beta-N₄Si₃ in P6₃/m, -3% uniaxial strain along [1-100], other dimensions held / r²SCAN / hole mass (harmonic mean over directions) 0.973 m_e / energy relative to the unstrained cell 12.92 meV/atom / uniaxial stress, positive in tension -13.32 GPa
InAlP2 in P3m1 / rev-vdW-DF2 / hole mass (harmonic mean over directions) 0.292 m_e
monoclinic N₃Na₃W in Cc, +1.5% biaxial strain in the (010) plane / r²SCAN (remark: doubtful) / hole mass (harmonic mean over directions) 3.222 m_e
BaSr2Sb2 in Cmc21 / PBE+D3 (remark: doubtful: it relaxed to a cell whose proportions differ from the given one's by over 8%) / hole mass (harmonic mean over directions) 0.357 m_e
monoclinic CaCd₂Cl₈Mg in P2/m, +2.25% shear strain between [010] and [100] / optB88-vdW (remark: doubtful) / hole mass (harmonic mean over directions) 1.361 m_e
Pb2GaNbO6 in P4/mmm, +1% biaxial strain in the (100) plane / PBEsol / hole mass (harmonic mean over directions) 0.488 m_e / energy relative to the unstrained cell 2.278 meV/atom / mean in-plane stress, positive in tension 3.177 GPa
trigonal Ge₂Sc₂Te₅ in P3̄m1 / PBEsol / hole mass (harmonic mean over directions) 0.704 m_e
orthorhombic KLiO₆Ta₂ in Pmm2, +1.6% uniaxial strain along [010], other dimensions held / PBE (remark: doubtful) / hole mass (harmonic mean over directions) 1.711 m_e